Calculated properties

With HSE06 on r²SCAN geometries, we obtain for an O atom (bonded to 1 Ga and 2 Zn at 1.76 to 1.97 Å) in amorphous InGaZnO4 of low density (4.75 g/cm³) (defect-free, quenched sample 5) (remark: such values missed their lab check; a learned potential made the glass; the sign means little, as η is near 1) a C_Q(¹⁷O) of 4.84 MHz.